crystal & case & method & remark & result \\
\hline
MoO(HCl)(NH)_ads → MoO(NH)_ads + HCl_ads on Mo$_2$N(001) (β phase, Mo/N surface termination) & - & harmonic transition-state theory on RPBE//rev-vdW-DF2 & the program warned about an electronic state; no saddle was found on the path & log10 of the forward rate constant in s⁻¹ (200 °C) 12.9; log10 of the forward rate constant in s⁻¹ (300 °C) 13.1; log10 of the forward rate constant in s⁻¹ (400 °C) 13.1; log10 of the backward rate constant in s⁻¹ (300 °C, per site at unit coverages) 13.1 \\
reaction Al(MeCp)* → Al* + (MeCp)* on Al-terminated D023-ZrAl3(110) & - & harmonic transition-state theory on r²SCAN+rVV10//rev-vdW-DF2 & the same calculation in rev-vdW-DF2 missed its lab check on barriers; DFT didn't follow the whole path & log10 of the forward rate constant in s⁻¹ (200 °C) 4.9; log10 of the forward rate constant in s⁻¹ (300 °C) 6.2; log10 of the forward rate constant in s⁻¹ (400 °C) 7.2; log10 of the backward rate constant in s⁻¹ (300 °C, per site at unit coverages) 6.0; log10 of the reaction probability per collision from the gas (300 °C) 0.0 \\
Rh(acac)3* ⟶ Rh(CH$_3$C(O)CHC(CH$_2$)O)(acac)2* + H* over Rh(211) at a precoverage of 5.6 Al nm⁻² & 1.78 nm² cell, acac: acetylacetonate & harmonic transition-state theory on r²SCAN+rVV10//rev-vdW-DF2 & the same calculation in rev-vdW-DF2 missed its lab check on clean surfaces' barriers; the slab's lower magnetic state isn't used; may be too fast, as any rise to the separated fragments isn't counted & log10 of the forward rate constant in s⁻¹ (200 °C) 10.0; log10 of the forward rate constant in s⁻¹ (300 °C) 10.5; log10 of the forward rate constant in s⁻¹ (400 °C) 10.8; log10 of the reaction probability per collision from the gas (300 °C) 0.0 \\
SiH$_3$Cl* → SiH$_2$Cl* + H* on Co/Si-terminated CoSi(100) with 1.9 EtCp/nm² preadsorbed & 1.56 nm² cell & harmonic transition-state theory on RPBE//rev-vdW-DF2 & it may split as it lands & log10 of the forward rate constant in s⁻¹ (200 °C) 9.6; log10 of the forward rate constant in s⁻¹ (300 °C) 10.3; log10 of the forward rate constant in s⁻¹ (400 °C) 10.8 \\
Al(C$_2$H$_5$)Cl$_2$* → Al(C$_2$H$_5$)Cl* + Cl* step on the (101) face of Al/Cu-terminated θ-CuAl$_2$ & - & harmonic transition-state theory on optB88-vdW//rev-vdW-DF2 & the same calculation in rev-vdW-DF2 missed its lab check on barriers & log10 of the forward rate constant in s⁻¹ (200 °C) 12.3; log10 of the forward rate constant in s⁻¹ (300 °C) 12.4; log10 of the forward rate constant in s⁻¹ (400 °C) 12.5; log10 of the backward rate constant in s⁻¹ (300 °C, per site at unit coverages) 12.8; log10 of the reaction probability per collision from the gas (300 °C) 0.0 \\
reaction Hf(N(CH3)2)2CpN* + H* → Hf(N(CH3)2)CpN* + HN(CH3)2* on Hf/N-terminated HfN(100) & - & harmonic transition-state theory on rev-vdW-DF2 & this method missed its lab check on barriers; a much lower path may exist & log10 of the forward rate constant in s⁻¹ (200 °C, per site at unit coverages) -7.5; log10 of the forward rate constant in s⁻¹ (300 °C, per site at unit coverages) -3.8; log10 of the forward rate constant in s⁻¹ (400 °C, per site at unit coverages) -1.2; log10 of the backward rate constant in s⁻¹ (300 °C, per site at unit coverages) -1.9 \\
reaction MoH2Cp2* + H* → MoHCp2* + H2* on Mo/Si-terminated tetragonal MoSi2(110) & - & harmonic transition-state theory on RPBE//rev-vdW-DF2 & - & log10 of the forward rate constant in s⁻¹ (200 °C, per site at unit coverages) 8.6; log10 of the forward rate constant in s⁻¹ (300 °C, per site at unit coverages) 9.2; log10 of the forward rate constant in s⁻¹ (400 °C, per site at unit coverages) 9.7; log10 of the backward rate constant in s⁻¹ (300 °C, per site at unit coverages) 10.6 \\
splitting of SiF$_2$CH$_3$* into CH$_3$* + SiF$_2$* on the mixed cobalt/silicon-terminated CoSi$_2$(110) surface & - & harmonic transition-state theory on rev-vdW-DF2 & this method missed its lab check on barriers & log10 of the forward rate constant in s⁻¹ (200 °C) 3.6; log10 of the forward rate constant in s⁻¹ (300 °C) 5.1; log10 of the forward rate constant in s⁻¹ (400 °C) 6.1; log10 of the backward rate constant in s⁻¹ (300 °C, per site at unit coverages) 7.5 \\
HCl* + * → Cl* + H* on Al-terminated Ni$_2$Al$_3$(10$\bar{1}$1), with * a surface site & - & harmonic transition-state theory on optB88-vdW//rev-vdW-DF2 & the same calculation in rev-vdW-DF2 missed its lab check on barriers & log10 of the forward rate constant in s⁻¹ (200 °C) 12.2; log10 of the forward rate constant in s⁻¹ (300 °C) 12.2; log10 of the forward rate constant in s⁻¹ (400 °C) 12.2; log10 of the backward rate constant in s⁻¹ (300 °C, per site at unit coverages) -7.0; log10 of the reaction probability per collision from the gas (300 °C) -0.1 \\
the reaction Ir(MeCp)(cod)* → Ir(cod)* + (MeCp)* on Ir(211) & cod: 1,5-cyclooctadiene & harmonic transition-state theory on r²SCAN+rVV10//rev-vdW-DF2 & the same calculation in rev-vdW-DF2 missed its lab check on barriers; an adsorbate's ring lies on the surface, and has nearly left its metal & log10 of the forward rate constant in s⁻¹ (200 °C) 10.5; log10 of the forward rate constant in s⁻¹ (300 °C) 10.9; log10 of the forward rate constant in s⁻¹ (400 °C) 11.2 \\
the reaction Ti(CH3CH(CH3)O)4* + H* → Ti(CH3CH(CH3)O)3* + CH3CH(CH3)OH* on Si/Ti-terminated C54-TiSi2(131) (axes a < b < c) & - & harmonic transition-state theory on RPBE//rev-vdW-DF2 & the saddle is only one stage's, and another may be higher; DFT didn't follow the whole path & log10 of the forward rate constant in s⁻¹ (200 °C, per site at unit coverages) -2.1; log10 of the forward rate constant in s⁻¹ (300 °C, per site at unit coverages) 0.6; log10 of the forward rate constant in s⁻¹ (400 °C, per site at unit coverages) 2.5; log10 of the backward rate constant in s⁻¹ (300 °C, per site at unit coverages) -10.4 \\
reaction AlH3(N(CH3)3)* → AlH3* + N(CH3)3* on Al-terminated Al3Ti(110) precovered with 17.1 Al per nm² & 1.4 nm² cell & harmonic transition-state theory on rev-vdW-DF2 & this method missed its lab check on clean surfaces' barriers; may be too fast, as any rise to the separated fragments isn't counted & log10 of the forward rate constant in s⁻¹ (200 °C) 5.5; log10 of the forward rate constant in s⁻¹ (300 °C) 6.9; log10 of the forward rate constant in s⁻¹ (400 °C) 7.9; log10 of the reaction probability per collision from the gas (300 °C) -3.2 \\
elementary step CH$_3$CH$_2$OH* → CH$_3$CHOH* + H* on C$_6$H$_6$-covered Mo(110) with 1.7 preadsorbed C$_6$H$_6$ per nm² & 1.75 nm² cell & harmonic transition-state theory on optB88-vdW//rev-vdW-DF2 & the same calculation in rev-vdW-DF2 missed its lab check on clean surfaces' barriers & log10 of the forward rate constant in s⁻¹ (200 °C) 6.7; log10 of the forward rate constant in s⁻¹ (300 °C) 7.7; log10 of the forward rate constant in s⁻¹ (400 °C) 8.4; log10 of the backward rate constant in s⁻¹ (300 °C, per site at unit coverages) 4.4 \\
Al(C$_2$H$_5$)$_3$Cl_ads → Al(C$_2$H$_5$)$_3$_ads + Cl_ads on aluminum-terminated NiAl(100) & - & harmonic transition-state theory on rev-vdW-DF2 & this method missed its lab check on barriers & log10 of the forward rate constant in s⁻¹ (200 °C) 7.0; log10 of the forward rate constant in s⁻¹ (300 °C) 8.2; log10 of the forward rate constant in s⁻¹ (400 °C) 8.9; log10 of the backward rate constant in s⁻¹ (300 °C, per site at unit coverages) 7.1 \\
reaction Al(C$_2$H$_5$)$_3$* + CuI* → Al(C$_2$H$_5$)$_3$I* + Cu* on Al/Cu-terminated η2-CuAl(001) (axes b < c < a) & - & harmonic transition-state theory on optB88-vdW//rev-vdW-DF2 & the same calculation in rev-vdW-DF2 missed its lab check on barriers; only an estimate, as no saddle converged & log10 of the forward rate constant in s⁻¹ (200 °C, per site at unit coverages) 6.9; log10 of the forward rate constant in s⁻¹ (300 °C, per site at unit coverages) 7.8; log10 of the forward rate constant in s⁻¹ (400 °C, per site at unit coverages) 8.5; log10 of the backward rate constant in s⁻¹ (300 °C, per site at unit coverages) 12.4 \\
reaction Ni(CH2CHCH2)(Cp)* → Ni(cyclo[CCHCHCHCH])(CH2CHCH2)* + H* on Ni/Si-terminated NiSi(111) precovered with 2.6 H per nm² & 1.16 nm² cell & harmonic transition-state theory on optB88-vdW//rev-vdW-DF2 & the same calculation in rev-vdW-DF2 missed its lab check on clean surfaces' barriers; the layer rearranges into a higher form than its reference, and a lower one may exist; may be too fast, as any rise to the separated fragments isn't counted & log10 of the forward rate constant in s⁻¹ (200 °C) 4.4; log10 of the forward rate constant in s⁻¹ (300 °C) 6.0; log10 of the forward rate constant in s⁻¹ (400 °C) 7.2 \\
the reaction SiClI2* → SiClI* + I* on Si/Ti-terminated Ti5Si3(0001) & - & harmonic transition-state theory on RPBE//rev-vdW-DF2 & the program warned about an electronic state & log10 of the forward rate constant in s⁻¹ (200 °C) 6.1; log10 of the forward rate constant in s⁻¹ (300 °C) 7.2; log10 of the forward rate constant in s⁻¹ (400 °C) 8.0; log10 of the backward rate constant in s⁻¹ (300 °C, per site at unit coverages) -4.6 \\
reaction Ru(cod)(CO)3* → Ru(cod)(CO)2* + CO* on Ru(0001) precovered with 7.5 CO per nm² & 1.59 nm² cell, cod: 1,5-cyclooctadiene & harmonic transition-state theory on optB88-vdW//rev-vdW-DF2 & the same calculation in rev-vdW-DF2 missed its lab check on clean surfaces' barriers; a ligand is bound by another atom than usual; may be too fast, as any rise to the separated fragments isn't counted & log10 of the forward rate constant in s⁻¹ (200 °C) 12.4; log10 of the forward rate constant in s⁻¹ (300 °C) 12.5; log10 of the forward rate constant in s⁻¹ (400 °C) 12.5 \\
the reaction RuCl2(CO)* → RuCl2* + CO* on Al/Ru-terminated RuAl(110) & - & harmonic transition-state theory on rev-vdW-DF2 & this method missed its lab check on barriers; the saddle has no imaginary mode on a rigid slab; the saddle is mainly another motion than the bond's breaking & log10 of the forward rate constant in s⁻¹ (200 °C) 9.2; log10 of the forward rate constant in s⁻¹ (300 °C) 9.8; log10 of the forward rate constant in s⁻¹ (400 °C) 10.3; log10 of the backward rate constant in s⁻¹ (300 °C, per site at unit coverages) 7.2 \\
the reaction Si2H6* → 2 SiH3* on Si-terminated Mo3Si(110) precovered with 5.9 I per nm² & 1.35 nm² cell & harmonic transition-state theory on RPBE//rev-vdW-DF2 & it may split as it lands; the layer rearranges into a higher form than its reference, and a lower one may exist; the reactant is unbound in this method, so this means little & log10 of the forward rate constant in s⁻¹ (200 °C) -18.9; log10 of the forward rate constant in s⁻¹ (300 °C) -13.8; log10 of the forward rate constant in s⁻¹ (400 °C) -10.2 \\
SiH$_3$Cl(a) → SiH$_3$(a) + Cl(a) on Si-terminated NbSi$_2$(10$\bar{1}$2) predosed to a coverage of 6.5 Br atoms/nm² & 1.53 nm² cell & harmonic transition-state theory on optB88-vdW//rev-vdW-DF2 & the same calculation in rev-vdW-DF2 missed its lab check on clean surfaces' barriers; the surface itself rearranges; only an estimate, as no saddle converged & log10 of the forward rate constant in s⁻¹ (200 °C) -1.2; log10 of the forward rate constant in s⁻¹ (300 °C) 0.9; log10 of the forward rate constant in s⁻¹ (400 °C) 2.3; log10 of the backward rate constant in s⁻¹ (300 °C, per site at unit coverages) 4.4; log10 of the reaction probability per collision from the gas (300 °C, if the layer doesn't block it) -11.4 \\
dissociation of adsorbed ScCl$_3$ into adsorbed ScCl$_2$ and Cl on CH$_3$-precovered Al/Sc-terminated Al$_3$Sc(111) (8.6 CH$_3$/nm²) & 1.16 nm² cell & harmonic transition-state theory on r²SCAN+rVV10//rev-vdW-DF2 & the same calculation in rev-vdW-DF2 missed its lab check on clean surfaces' barriers; the layer rearranges into a higher form than its reference, and a lower one may exist; only an estimate, as no saddle converged; may be too fast, as any rise to the separated fragments isn't counted & log10 of the forward rate constant in s⁻¹ (200 °C) -5.4; log10 of the forward rate constant in s⁻¹ (300 °C) -2.4; log10 of the forward rate constant in s⁻¹ (400 °C) -0.3 \\
the reaction Si(CH3)2(OCH(CH2N(CH3)2)(CH3))* → Si(CH3)(OCH(CH2N(CH3)2)(CH3))* + CH3* on Ni(111) & - & harmonic transition-state theory on optB88-vdW//rev-vdW-DF2 & the same calculation in rev-vdW-DF2 missed its lab check on barriers & log10 of the forward rate constant in s⁻¹ (200 °C) 6.1; log10 of the forward rate constant in s⁻¹ (300 °C) 7.2; log10 of the forward rate constant in s⁻¹ (400 °C) 8.0; log10 of the backward rate constant in s⁻¹ (300 °C, per site at unit coverages) 6.7 \\
reaction TiF4* + H* → TiF3* + HF* on Al-terminated γ-TiAl(110) precovered with 8.8 H per nm² & 1.37 nm² cell & harmonic transition-state theory on RPBE//rev-vdW-DF2 & a lower path, on which other bonds change too, may exist; only an estimate, as no saddle converged; may be too fast, as any rise to the separated fragments isn't counted & log10 of the forward rate constant in s⁻¹ (200 °C, per site at unit coverages) -11.7; log10 of the forward rate constant in s⁻¹ (300 °C, per site at unit coverages) -7.2; log10 of the forward rate constant in s⁻¹ (400 °C, per site at unit coverages) -4.1 \\